First-principles data

According to DFT (PBEsol), trigonal ZnMgSe2 (P3m1) (under biaxial strain of +1.6% in the (0001) plane) has a lowest optical phonon at the zone centre (negative if imaginary) of 51.83 cm⁻¹.
At the DFT (PBEsol) level, CaGa2 (P63/mmc) shows a lowest optical phonon at the zone centre (negative if imaginary) of 110.0 cm⁻¹.
According to SevenNet-l3i5 (machine-learned potential), SrAg4Bi2 (R-3m) has a lowest optical phonon at the zone centre (negative if imaginary) of 15.11 cm⁻¹.
According to SevenNet-l3i5 (machine-learned potential), tetragonal Ba3Si2 (P4_32_12) has a lowest optical phonon at the zone centre (negative if imaginary) of 29.78 cm⁻¹.
At the DFT (PBEsol) level, trigonal ZnHgS2 (P3m1) (uniaxial strain ∥ [11-20]: +1.5%) shows a lowest optical phonon at the zone centre (negative if imaginary) of 38.97 cm⁻¹.
At the PET-OMat-S+D3(BJ) (machine-learned potential) level, trigonal CeAg2As2 (P-3m1) shows a lowest optical phonon at the zone centre (negative if imaginary) of 78.81 cm⁻¹.
At the DFT-LDA level, tetragonal TiPbO3 (P4mm) (under biaxial strain of +2.4% in the (100) plane) shows a lowest optical phonon at the zone centre (negative if imaginary) of 46.90 cm⁻¹, a mean electronic relative permittivity of 7.298 and a long-wavelength refractive index (mean over directions) of 2.701. Experimentally, unstrained TiPbO3 (P4mm) has an electronic permittivity of 7 (300 K) and a refractive index of 2.668 (ceramic, at 633 nm).
At the SevenNet-0 (machine-learned potential) level, tetragonal Hf3SrBa2O9 (P4/mmm) shows a lowest optical phonon at the zone centre (negative if imaginary) of 29.04 cm⁻¹.